DFT results

| Compound | Space group | System | Theory | Remark | Result |
|---|---|---|---|---|---|
| ordered Ga0.125Al0.875N | Cm | vanadium replacing Al, an ordered alloy, on the 4b site with 4 N neighbours at a mean 1.89 Å, with the pure elements as reservoirs | HSE06 | a hybrid suits this metal reservoir poorly; not checked against measurements | formation energy with Fermi level in mid gap 1.32 eV; most stable charge with Fermi level in mid gap 0.00 e; formation energy with Fermi level at valence band top (charge +2) -2.20 eV; formation energy with Fermi level at valence band top (charge +1) -0.94 eV; formation energy with Fermi level at valence band top (charge 0) 1.32 eV; formation energy with Fermi level at valence band top (charge -1) 5.94 eV |
| ordered ZnSe0.25S0.75 | P-43m | Fe replacing Zn (FeZn), an ordered alloy, with the pure elements as reservoirs | r²SCAN with HSE06 band edges | not checked against measurements | formation energy with Fermi level in mid gap 1.13 eV; most stable charge with Fermi level in mid gap 0.00 e |
| rhombohedral Bi2Te3 | R-3m | interstitial Na (Na_{i}), with the pure elements as reservoirs | HSE06 | a lower state may be missing; not checked against measurements | formation energy with Fermi level in mid gap -1.12 eV; most stable charge with Fermi level in mid gap 1 e; formation energy with Fermi level at valence band top (charge +1) -1.56 eV |
| ferroelectric LiNbO3 | - | Sb replacing Li (SbLi), with the pure elements as reservoirs | HSE06 | not checked against measurements | formation energy with Fermi level in mid gap 0.81 eV |
| zircon-type HfSiO4 | - | Ag replacing Hf (AgHf), with the pure elements as reservoirs | r²SCAN with HSE06 band edges | not checked against measurements | formation energy with Fermi level in mid gap 11.35 eV; most stable charge with Fermi level in mid gap -2 e |
| ordered Ga0.25Al0.75P | P-43m | Ag replacing Al (AgAl), an ordered alloy, with the pure elements as reservoirs | HSE06 | not checked against measurements | formation energy with Fermi level in mid gap 3.47 eV; most stable charge with Fermi level in mid gap -1 e; formation energy with Fermi level at valence band top (charge +1) 3.63 eV; formation energy with Fermi level at valence band top (charge 0) 3.83 eV; formation energy with Fermi level at valence band top (charge -1) 4.62 eV; formation energy with Fermi level at valence band top (charge -2) 5.82 eV |
| ordered In0.25Al0.75As | P-43m | interstitial Fe (Fe_{i}), an ordered alloy, with the pure elements as reservoirs | HSE06 | a lower state may be missing; a hybrid suits this metal reservoir poorly; not checked against measurements | formation energy with Fermi level in mid gap 1.77 eV; most stable charge with Fermi level in mid gap 1 e; formation energy with Fermi level at valence band top (charge +2) 0.01 eV; formation energy with Fermi level at valence band top (charge +1) 0.69 eV; formation energy with Fermi level at valence band top (charge 0) 2.49 eV |
| ordered GeSe0.25S0.75 | P-1 | Br replacing S (BrS), an ordered alloy, on the 2i site with 3 Ge neighbours at a mean 2.44 Å, with the pure elements as reservoirs | rev-vdW-DF2 with HSE06 band edges | not checked against measurements | formation energy with Fermi level in mid gap 0.50 eV; most stable charge with Fermi level in mid gap 1 e |